First-principles data

Crystal & Symmetry & Method & Remark & Reaction energy for H₂ evolution [eV per molecule] \\
\hline
monoclinic LiAl₂H₇ & No. 15 & r2SCAN & the crystal is unstable & 0.14 \\
trigonal LaSc(BH₄)₆ & No. 163 & r²SCANh & the crystal is unstable & 0.16 \\